Calculated properties

Q: What does PET-OMAD-S+D3(BJ) (machine-learned potential) give for WMo2S3Se3 in Cm?
A: The shear modulus (Hill average) is 47.72 GPa, the Young's modulus (Hill average) is 117.7 GPa and the Poisson's ratio (Hill average) is 0.233.